formula, symmetry, functional, result
triclinic Cd2 Fe1 Ge1 O4, P1, HSE06, calculated minimum vertical gap between the valence and conduction bands 2.01 eV
monoclinic Ag1 Cu1 O6 P2, C2/c, r²SCAN, shortest P–O bond length 1.49 Å; shortest Cu–O bond length 1.88 Å; shortest Ag–O bond length 2.30 Å